Calculated properties

We ran r2SCAN+rVV10 on a-Si0.68Y0.2Al0.12O0.57N0.85 (remark: a learned potential made the glass) and found that its minimum thermal conductivity at 300 K (Cahill-Pohl model) is 1.3 W/(m K), its high-temperature limit of the Cahill-Pohl minimum thermal conductivity is 1.7 W/(m K), its longitudinal speed of sound is 7.70 km/s and its shear sound velocity is 4.27 km/s.
We ran r2SCAN+rVV10 on a-In0.78Zn0.22O1.39 (remark: a learned potential made the glass) and found that its minimum thermal conductivity at 300 K (Cahill-Pohl model) is 0.90 W/(m K), its high-temperature limit of the Cahill-Pohl minimum thermal conductivity is 1.0 W/(m K), its longitudinal speed of sound is 5.05 km/s and its shear sound velocity is 2.47 km/s.
When a-In2O3-Ga2O3-ZnO-SnO2 (30.8 mol% ZnO, 18.5 mol% Ga2O3 and 15.4 mol% SnO2, balance In2O3) is calculated with r2SCAN+rVV10 (remark: a learned potential made the glass), the minimum thermal conductivity at 300 K (Cahill-Pohl model) is 0.92 W/(m K), the high-temperature limit of the Cahill-Pohl minimum thermal conductivity is 1.0 W/(m K), the longitudinal speed of sound is 5.01 km/s and the shear sound velocity is 2.53 km/s.
When a-Se41Ge23Sb23Ga13 is calculated with r2SCAN+rVV10 (remark: a learned potential made the glass; its conductivities tend to be high), the minimum thermal conductivity at 300 K (Cahill-Pohl model) is 0.36 W/(m K), the high-temperature limit of the Cahill-Pohl minimum thermal conductivity is 0.37 W/(m K), the longitudinal speed of sound is 2.84 km/s and the shear sound velocity is 1.60 km/s.
We ran r2SCAN+rVV10 on a-Si0.11C0.89 (3.146 g/cm3) (remark: a learned potential made the glass) and found that its minimum thermal conductivity at 300 K (Cahill-Pohl model) is 1.9 W/(m K), its high-temperature limit of the Cahill-Pohl minimum thermal conductivity is 4.6 W/(m K), its longitudinal speed of sound is 13.9 km/s and its shear sound velocity is 8.65 km/s.
When a-Al2O3-ZrO2-Ta2O5-Nb2O5 (30.6 mol% Al2O3, 16.9 mol% Ta2O5 and 13.7 mol% Nb2O5, balance ZrO2) is calculated with r2SCAN+rVV10 (remark: a learned potential made the glass), the minimum thermal conductivity at 300 K (Cahill-Pohl model) is 1.1 W/(m K), the high-temperature limit of the Cahill-Pohl minimum thermal conductivity is 1.2 W/(m K), the longitudinal speed of sound is 5.66 km/s and the shear sound velocity is 3.09 km/s.
When a-Al0.5Si0.24Zr0.14Hf0.12OxNy (N/(N+O) = 0.09) is calculated with r2SCAN+rVV10 (remark: a learned potential made the glass), the minimum thermal conductivity at 300 K (Cahill-Pohl model) is 1.1 W/(m K), the high-temperature limit of the Cahill-Pohl minimum thermal conductivity is 1.4 W/(m K), the longitudinal speed of sound is 6.20 km/s and the shear sound velocity is 3.36 km/s.
We ran r2SCAN+rVV10 on a-SiO2-CaO-Al2O3 (34 mol% CaO and 6.4 mol% Al2O3, balance SiO2) (remark: a learned potential made the glass) and found that its minimum thermal conductivity at 300 K (Cahill-Pohl model) is 1.0 W/(m K), its high-temperature limit of the Cahill-Pohl minimum thermal conductivity is 1.2 W/(m K), its longitudinal speed of sound is 5.56 km/s and its shear sound velocity is 3.30 km/s.
When a-Al0.92Sc0.08O1.5 is calculated with r2SCAN+rVV10 (remark: a learned potential made the glass), the minimum thermal conductivity at 300 K (Cahill-Pohl model) is 1.4 W/(m K), the high-temperature limit of the Cahill-Pohl minimum thermal conductivity is 1.9 W/(m K), the longitudinal speed of sound is 7.97 km/s and the shear sound velocity is 4.35 km/s.
When a-HfO2-Al2O3-ZrO2 (34.5 mol% ZrO2 and 19 mol% Al2O3, balance HfO2) is calculated with r2SCAN+rVV10 (remark: a learned potential made the glass), the minimum thermal conductivity at 300 K (Cahill-Pohl model) is 1.0 W/(m K), the high-temperature limit of the Cahill-Pohl minimum thermal conductivity is 1.2 W/(m K), the longitudinal speed of sound is 5.41 km/s and the shear sound velocity is 2.85 km/s.
When amorphous Bi2O3 is calculated with r2SCAN+rVV10 (remark: a learned potential made the glass), the minimum thermal conductivity at 300 K (Cahill-Pohl model) is 0.40 W/(m K), the high-temperature limit of the Cahill-Pohl minimum thermal conductivity is 0.41 W/(m K), the longitudinal speed of sound is 2.47 km/s and the shear sound velocity is 1.35 km/s.
When a-C0.48B0.42H0.1 (1.727 g/cm3) is calculated with r2SCAN+rVV10 (remark: a learned potential made the glass), the minimum thermal conductivity at 300 K (Cahill-Pohl model) is 1.7 W/(m K), the high-temperature limit of the Cahill-Pohl minimum thermal conductivity is 2.7 W/(m K), the longitudinal speed of sound is 10.3 km/s and the shear sound velocity is 6.01 km/s.
When a-B2O3-ZnO-SiO2 (26.6 mol% B2O3 and 22.8 mol% SiO2, balance ZnO) is calculated with r2SCAN+rVV10 (remark: a learned potential made the glass), the minimum thermal conductivity at 300 K (Cahill-Pohl model) is 1.1 W/(m K), the high-temperature limit of the Cahill-Pohl minimum thermal conductivity is 1.2 W/(m K), the longitudinal speed of sound is 5.43 km/s and the shear sound velocity is 2.88 km/s.
When a-Hf0.85Zr0.09Sc0.06O0.79N0.79 is calculated with r2SCAN+rVV10 (remark: a learned potential made the glass), the minimum thermal conductivity at 300 K (Cahill-Pohl model) is 0.91 W/(m K), the high-temperature limit of the Cahill-Pohl minimum thermal conductivity is 1.0 W/(m K), the longitudinal speed of sound is 4.86 km/s and the shear sound velocity is 2.52 km/s.
We ran r2SCAN+rVV10 on amorphous As24Ga14Sb14Se48 (remark: a learned potential made the glass; its conductivities tend to be high) and found that its minimum thermal conductivity at 300 K (Cahill-Pohl model) is 0.31 W/(m K), its high-temperature limit of the Cahill-Pohl minimum thermal conductivity is 0.32 W/(m K), its longitudinal speed of sound is 2.55 km/s and its shear sound velocity is 1.39 km/s.
When a-Se76Sn13Sb6Ge5 is calculated with r2SCAN+rVV10 (remark: a learned potential made the glass; its conductivities tend to be high), the minimum thermal conductivity at 300 K (Cahill-Pohl model) is 0.26 W/(m K), the high-temperature limit of the Cahill-Pohl minimum thermal conductivity is 0.27 W/(m K), the longitudinal speed of sound is 2.24 km/s and the shear sound velocity is 1.20 km/s.
When a-Si0.15B0.16C0.69 (2.917 g/cm3) is calculated with r2SCAN+rVV10 (remark: a learned potential made the glass), the minimum thermal conductivity at 300 K (Cahill-Pohl model) is 1.8 W/(m K), the high-temperature limit of the Cahill-Pohl minimum thermal conductivity is 3.8 W/(m K), the longitudinal speed of sound is 12.5 km/s and the shear sound velocity is 7.46 km/s.
When a-Te66Ge23Se11 is calculated with r2SCAN+rVV10 (remark: a learned potential made the glass; its conductivities tend to be high), the minimum thermal conductivity at 300 K (Cahill-Pohl model) is 0.24 W/(m K), the high-temperature limit of the Cahill-Pohl minimum thermal conductivity is 0.24 W/(m K), the longitudinal speed of sound is 2.18 km/s and the shear sound velocity is 1.19 km/s.
When amorphous Ti83Bi17 oxide is calculated with r2SCAN+rVV10 (remark: a learned potential made the glass), the minimum thermal conductivity at 300 K (Cahill-Pohl model) is 1.0 W/(m K), the high-temperature limit of the Cahill-Pohl minimum thermal conductivity is 1.2 W/(m K), the longitudinal speed of sound is 5.34 km/s and the shear sound velocity is 2.82 km/s.
We ran r2SCAN+rVV10 on a-HfO2-La2O3-Al2O3 (15.1 mol% La2O3 and 10.7 mol% Al2O3, balance HfO2) (remark: a learned potential made the glass) and found that its minimum thermal conductivity at 300 K (Cahill-Pohl model) is 0.87 W/(m K), its high-temperature limit of the Cahill-Pohl minimum thermal conductivity is 0.95 W/(m K), its longitudinal speed of sound is 4.64 km/s and its shear sound velocity is 2.48 km/s.
We ran r2SCAN+rVV10 on a-Ge44S36Sb20 (remark: a learned potential made the glass; its conductivities tend to be high) and found that its minimum thermal conductivity at 300 K (Cahill-Pohl model) is 0.44 W/(m K), its high-temperature limit of the Cahill-Pohl minimum thermal conductivity is 0.46 W/(m K), its longitudinal speed of sound is 3.31 km/s and its shear sound velocity is 1.89 km/s.
We ran r2SCAN+rVV10 on amorphous Ta72Zr23Nb5 oxide (remark: a learned potential made the glass) and found that its minimum thermal conductivity at 300 K (Cahill-Pohl model) is 0.77 W/(m K), its high-temperature limit of the Cahill-Pohl minimum thermal conductivity is 0.83 W/(m K), its longitudinal speed of sound is 4.07 km/s and its shear sound velocity is 2.26 km/s.
When amorphous La54Hf46 oxynitride with 15% N is calculated with r2SCAN+rVV10 (remark: a learned potential made the glass), the minimum thermal conductivity at 300 K (Cahill-Pohl model) is 0.74 W/(m K), the high-temperature limit of the Cahill-Pohl minimum thermal conductivity is 0.80 W/(m K), the longitudinal speed of sound is 4.37 km/s and the shear sound velocity is 2.22 km/s.
We ran r2SCAN+rVV10 on a-SnO2-WO3-ZnO (16 mol% WO3 and 13 mol% ZnO, balance SnO2) (remark: a learned potential made the glass) and found that its minimum thermal conductivity at 300 K (Cahill-Pohl model) is 0.89 W/(m K), its high-temperature limit of the Cahill-Pohl minimum thermal conductivity is 0.98 W/(m K), its longitudinal speed of sound is 4.70 km/s and its shear sound velocity is 2.50 km/s.
We ran r2SCAN+rVV10 on a-Sn0.69Zn0.31O1.69 (remark: a learned potential made the glass) and found that its minimum thermal conductivity at 300 K (Cahill-Pohl model) is 0.96 W/(m K), its high-temperature limit of the Cahill-Pohl minimum thermal conductivity is 1.1 W/(m K), its longitudinal speed of sound is 5.21 km/s and its shear sound velocity is 2.66 km/s.
When a-Se54Sb34Ge12 is calculated with r2SCAN+rVV10 (remark: a learned potential made the glass; its conductivities tend to be high), the minimum thermal conductivity at 300 K (Cahill-Pohl model) is 0.27 W/(m K), the high-temperature limit of the Cahill-Pohl minimum thermal conductivity is 0.28 W/(m K), the longitudinal speed of sound is 2.33 km/s and the shear sound velocity is 1.25 km/s.
We ran r2SCAN+rVV10 on a-MgO-ZnO-Ga2O3-HfO2 (32.8 mol% ZnO, 21.5 mol% HfO2 and 13 mol% Ga2O3, balance MgO) (remark: a learned potential made the glass) and found that its minimum thermal conductivity at 300 K (Cahill-Pohl model) is 1.0 W/(m K), its high-temperature limit of the Cahill-Pohl minimum thermal conductivity is 1.1 W/(m K), its longitudinal speed of sound is 5.21 km/s and its shear sound velocity is 2.74 km/s.
We ran r2SCAN+rVV10 on amorphous C72Si20H8 at 2.715 g/cm³ (remark: a learned potential made the glass) and found that its minimum thermal conductivity at 300 K (Cahill-Pohl model) is 1.8 W/(m K), its high-temperature limit of the Cahill-Pohl minimum thermal conductivity is 3.2 W/(m K), its longitudinal speed of sound is 11.3 km/s and its shear sound velocity is 6.66 km/s.
We ran r2SCAN+rVV10 on a-TiO2-Nb2O5-ZrO2-SiO2 (27.7 mol% ZrO2, 22 mol% SiO2 and 15.6 mol% Nb2O5, balance TiO2) (remark: a learned potential made the glass) and found that its minimum thermal conductivity at 300 K (Cahill-Pohl model) is 1.0 W/(m K), its high-temperature limit of the Cahill-Pohl minimum thermal conductivity is 1.2 W/(m K), its longitudinal speed of sound is 5.51 km/s and its shear sound velocity is 2.94 km/s.
When amorphous Al60La33Mg7 oxynitride with 21% N is calculated with r2SCAN+rVV10 (remark: a learned potential made the glass), the minimum thermal conductivity at 300 K (Cahill-Pohl model) is 1.0 W/(m K), the high-temperature limit of the Cahill-Pohl minimum thermal conductivity is 1.2 W/(m K), the longitudinal speed of sound is 5.94 km/s and the shear sound velocity is 3.11 km/s.
We ran r2SCAN+rVV10 on amorphous Al54B46 oxide (remark: a learned potential made the glass) and found that its minimum thermal conductivity at 300 K (Cahill-Pohl model) is 1.3 W/(m K), its high-temperature limit of the Cahill-Pohl minimum thermal conductivity is 1.6 W/(m K), its longitudinal speed of sound is 6.74 km/s and its shear sound velocity is 3.79 km/s.
When amorphous Ge14S67Se19 is calculated with r2SCAN+rVV10 (remark: a learned potential made the glass; its conductivities tend to be high), the minimum thermal conductivity at 300 K (Cahill-Pohl model) is 0.28 W/(m K), the high-temperature limit of the Cahill-Pohl minimum thermal conductivity is 0.28 W/(m K), the longitudinal speed of sound is 2.27 km/s and the shear sound velocity is 1.22 km/s.